DFT results

Mo$_2$ZrSe$_4$Te$_2$, nanosheet by PBEsol → near-Fermi-level density of states (DOS, window half-width ≈ 0.4 eV) 0.454 states/eV per atom
V$_4$PS$_8$ (No. 216), neutral vanadium-site vacancy (v$_{\mathrm{V}}$), 26-atom cell by r2SCAN → near-Fermi-level density of states (DOS, window half-width ≈ 0.4 eV) 0.345 states/eV per atom, spin polarization P close to the Fermi level -37.69 %, total spin magnetic moment of the cell 6.155 Bohr magnetons, maximum spin magnetic moment on a single atom 1.189 Bohr magnetons
AgAu5Zn3Ga6 (C2/m), far pair by WC → near-Fermi-level density of states (DOS, window half-width ≈ 0.4 eV) 0.356 states/eV per atom
GaCr$_4$AuS$_8$ (No. 216) by PBEsol (remark: not the ground state; doubtful: the moment doesn't fit the electron count, so bands are partly filled on this k-mesh) → near-Fermi-level density of states (DOS, window half-width ≈ 0.4 eV) 0.271 states/eV per atom, spin polarization P close to the Fermi level 74.30 %, maximum spin magnetic moment on a single atom 2.713 Bohr magnetons
PdTiSi (No. 189) by PBEsol → near-Fermi-level density of states (DOS, window half-width ≈ 0.4 eV) 0.628 states/eV per atom
ordered Zr$_{0.25}$Ti$_{0.75}$PtSi (No. 6), neutral titanium-site vacancy (V$_{\mathrm{Ti}}$) (site 2 of 3), 24-atom cell by HSE06 → near-Fermi-level density of states (DOS, window half-width ≈ 0.4 eV) 0.347 states/eV per atom
SnPd$_2$Ca (No. 194), zinc atom occupying a tin lattice site (Zn$_{\mathrm{Sn}}$), 1 in 8 by HSE06 → near-Fermi-level density of states (DOS, window half-width ≈ 0.4 eV) 0.385 states/eV per atom
Ta$_4$CN (No. 12) by PBEsol → near-Fermi-level density of states (DOS, window half-width ≈ 0.4 eV) 0.358 states/eV per atom
Al$_7$Cu (No. 1), neutral copper-on-aluminum antisite defect (Cu$_{\mathrm{Al}}$) (next to 12 Al), 32-atom cell by r2SCAN → near-Fermi-level density of states (DOS, window half-width ≈ 0.4 eV) 0.317 states/eV per atom
Cr$_2$CuO$_4$ (No. 227), neutral copper-site vacancy (V$_{\mathrm{Cu}}$), 28-atom cell by PBEsol → near-Fermi-level density of states (DOS, window half-width ≈ 0.4 eV) 0.581 states/eV per atom, spin polarization P close to the Fermi level 98.63 %, total spin magnetic moment of the cell 19 Bohr magnetons, maximum spin magnetic moment on a single atom 2.181 Bohr magnetons
PtPd$_7$W$_2$Mo$_2$ (No. 25) by PBEsol → near-Fermi-level density of states (DOS, window half-width ≈ 0.4 eV) 0.595 states/eV per atom, ΔE$_{mix}$ vs. Pmmn MoWPt$_4$ and Pmmn MoWPd$_4$ -5.856 meV/atom
AlY$_2$CaO (No. 123), neutral oxygen-site vacancy (V$_{\mathrm{O}}$), 30-atom cell by r2SCAN → near-Fermi-level density of states (DOS, window half-width ≈ 0.4 eV) 0.516 states/eV per atom
Ni$_2$ZrSi$_2$ (No. 139), palladium atom occupying a zirconium lattice site (Pd$_{\mathrm{Zr}}$), 1 in 5 by BLYP → near-Fermi-level density of states (DOS, window half-width ≈ 0.4 eV) 0.573 states/eV per atom
Pd$_{10}$Mn (No. 12) by PBEsol → near-Fermi-level density of states (DOS, window half-width ≈ 0.4 eV) 1.422 states/eV per atom, spin polarization P close to the Fermi level 10.13 %, Hill shear modulus 61.91 GPa, VRH Young's modulus 168.0 GPa, maximum spin magnetic moment on a single atom 3.872 Bohr magnetons, VRH Poisson's ratio 0.356
Mo$_3$Zr$_2$Si$_4$ (No. 14), neutral zirconium-site vacancy (V$_{\mathrm{Zr}}$), 36-atom cell by HSE06 → near-Fermi-level density of states (DOS, window half-width ≈ 0.4 eV) 0.409 states/eV per atom
MnRuFeAl (R3m), neutral Fe vacancy, 32-atom cell by HSEsol → near-Fermi-level density of states (DOS, window half-width ≈ 0.4 eV) 0.324 states/eV per atom, spin polarization P close to the Fermi level -14.40 %, total spin magnetic moment of the cell 16.02 Bohr magnetons, maximum spin magnetic moment on a single atom 3.923 Bohr magnetons
SnGe5 (Pmm2), neutral Sn vacancy, 24-atom cell by LDA → near-Fermi-level density of states (DOS, window half-width ≈ 0.4 eV) 0.234 states/eV per atom
Sn$_5$Ag (No. 69), neutral tin-on-silver antisite defect (Sn$_{\mathrm{Ag}}$), 24-atom cell by rev-vdW-DF2 → near-Fermi-level density of states (DOS, window half-width ≈ 0.4 eV) 0.464 states/eV per atom
Al$_8$Hf$_3$Sc (No. 156), neutral hafnium-site vacancy (V$_{\mathrm{Hf}}$) (next to 12 Al, 1 Hf and 3 Sc), 36-atom cell by optB88-vdW → near-Fermi-level density of states (DOS, window half-width ≈ 0.4 eV) 0.409 states/eV per atom
Mo3RuN4 (P-6m2) by HSE06 → near-Fermi-level density of states (DOS, window half-width ≈ 0.4 eV) 0.422 states/eV per atom
La3Y3PSb5 (P1) by TM → near-Fermi-level density of states (DOS, window half-width ≈ 0.4 eV) 0.185 states/eV per atom
Hf4Mn (I4/m) by LDA → near-Fermi-level density of states (DOS, window half-width ≈ 0.4 eV) 1.070 states/eV per atom
Ti2Co5Ag3 (P3m1), Cd substituting for Ag (site 1 of 3), 16.7% Cd by PBEsol → near-Fermi-level density of states (DOS, window half-width ≈ 0.4 eV) 1.055 states/eV per atom, spin polarization P close to the Fermi level -44.60 %, total spin magnetic moment of the cell 16.16 Bohr magnetons, maximum spin magnetic moment on a single atom 1.701 Bohr magnetons
Au$_4$RhBa$_8$ (No. 166), neutral barium-site vacancy (V$_{\mathrm{Ba}}$) (3-fold site), 26-atom cell by PBEsol → near-Fermi-level density of states (DOS, window half-width ≈ 0.4 eV) 0.685 states/eV per atom
NbSi$_2$C$_3$ (No. 8), nitrogen atom occupying a carbon lattice site (N$_{\mathrm{C}}$) (next to 2 Nb and 2 Si), 1 in 15 by r2SCAN+SOC → near-Fermi-level density of states (DOS, window half-width ≈ 0.4 eV) 0.316 states/eV per atom
Y$_3$SeS$_2$ (No. 164), neutral yttrium-site vacancy (V$_{\mathrm{Y}}$) (next to 3 S and 3 Se), 24-atom cell by HSE06 → near-Fermi-level density of states (DOS, window half-width ≈ 0.4 eV) 0.333 states/eV per atom
AuSrP (No. 47) by WC → near-Fermi-level density of states (DOS, window half-width ≈ 0.4 eV) 0.246 states/eV per atom
Pt2Si (P31m), Pb substituting for Si (site 1 of 2), 1 in 9 by optB88-vdW → near-Fermi-level density of states (DOS, window half-width ≈ 0.4 eV) 0.193 states/eV per atom
cubic FeSrO$_3$, rhodium atom occupying an iron lattice site (Rh$_{\mathrm{Fe}}$), 25% Rh by r2SCAN → near-Fermi-level density of states (DOS, window half-width ≈ 0.4 eV) 0.280 states/eV per atom, spin polarization P close to the Fermi level -24.12 %, total spin magnetic moment of the cell 12.75 Bohr magnetons, maximum spin magnetic moment on a single atom 3.159 Bohr magnetons
WB$_2$ (No. 166) by M06-SX → near-Fermi-level density of states (DOS, window half-width ≈ 0.4 eV) 0.218 states/eV per atom
TiAl2 (Cmmm), Ag substituting for Ti, 8.33% Ag by HSE06 → near-Fermi-level density of states (DOS, window half-width ≈ 0.4 eV) 0.344 states/eV per atom
In4N2PAs (P1), S substituting for N (site 1 of 2), 1 in 8 by r2SCAN → near-Fermi-level density of states (DOS, window half-width ≈ 0.4 eV) 0.088 states/eV per atom